According to DFT (r2SCAN), Mg$_{5}$Pd$_{6}$Y (#65) has a ΔE$_{f}$ of -0.73 eV/atom. According to DFT (r2SCAN), the (100) face of Cu$_{2}$Mn$_{3}$O$_{8}$ (#12) has an E$_{vac}$ − E$_{VBM}$ of 6.46 eV. At the hybrid DFT (HSE06) level, NbNi$_{2}$ScSn$_{2}$ (#122) shows a computed direct gap E$_{g}$^dir of 0.76 eV. According to DFT (r2SCAN), the (120) surface of CuHg2BS4 (Pmn21) has an E$_{surf}$ of 0.22 J m-2. At the DFT (r2SCAN) level, As$_{2}$O$_{8}$Sr$_{3}$ (#166) shows a shear elastic modulus of 44 GPa and a tensile modulus of 115 GPa. According to r2SCAN+U, the (10-10) surface of hexagonal FeInO3 (P63/mmc) (remark: with the H2O split) has a H$_{2}$O adsorption energy (ΔE$_{ads}$) at a cationic metal or metalloid center of -1.38 eV and a relative energy of adsorption ΔE$_{ad}$(H$_{2}$O) − ΔE$_{ad}$(NH$_{3}$) at a surface metal or metalloid ion of -0.17 eV. At the DFT (r2SCAN) level, the (110) face of Au$_{4}$La$_{2}$Pd$_{3}$ (#63) shows a workfunction of 3.67 eV. At the RPBE level, the (001) surface of MgZr4N5 (I4/m) (remark: on (001), next to N and Zr) shows a dissociative adsorption barrier of gas-phase H$_{2}$ (RPBE) of 0.76 eV, a RPBE transition-state energy for H$_{2}$ dissociation of 0.76 eV and a DFT-RPBE energy of side-by-side H$_{2}$ dissociation products of 0.59 eV. At the DFT (r2SCAN) level, the (010) face of AuO$_{3}$Se (#2) shows an E$_{surf}$ of 0.09 J m-2. According to DFT (r2SCAN), the (010) surface of GaAl4Sb5 (Imm2) has an E$_{surf}$ of 0.60 J m-2. At the r2SCAN+rVV10 level, the (001) face of AgBHg$_{2}$Se$_{4}$ (#121) shows an E$_{surf}$ of 0.31 J m-2. According to hybrid DFT (HSE06), Lu$_{24}$MgO$_{48}$Sr$_{11}$ (#44) has a computed E$_{gap}$ of 4.75 eV. At the DFT (r2SCAN) level, C in an interstitial position (C$_\text{i}$) in Ca$_{2}$O$_{3}$Sc (#71) shows a C binding energy (one added atom) of -2.71 eV, a relaxation volume of one C interstitial of 16.5 Å3 and a Δμ$_{tot}$ of the cell upon incorporation of a single C atom of 0.00 Bohr magnetons. In experiments on O3TiZn (R-3), the band gap is 3.06 eV. At the hybrid DFT (HSE06) level, ilmenite-type O$_{3}$TiZn (#148) shows a computed E$_{gap}$ of 4.75 eV. At the r2SCAN+rVV10 level, the (120) surface of MgIn2GeN4 (Pmn21) shows an E$_{surf}$ of 1.85 J m-2. According to DFT (r2SCAN), the (0001) face of Ga$_{4}$Li$_{5}$ (#164) (remark: on (0001), O next to Li, H to Ga) has an E$_{ads}$(dissociated H$_{2}$O, adjacent fragments, r2SCAN) of -1.79 eV.